Calculated properties

Calculations on the reaction H* → H(g) (desorption of a radical) at a surface C atom on H-covered 4H-SiC(000-1) (0.98 nm² cell) with ωB97M-V//r2SCAN+rVV10 (remark: not checked against measurements) yield a desorption energy (E_des) of 4.67 eV.
With r2SCAN+rVV10, we obtain for the reaction CH3* → CH3(g) (desorption of a radical) at a surface As atom on otherwise clean GaAs(001)-β2(2×4) surface (a neighbouring As bears nothing, the dimer is a top one, 2.55 nm² cell) (remark: not checked against measurements) a desorption energy (E_des) of 1.42 eV.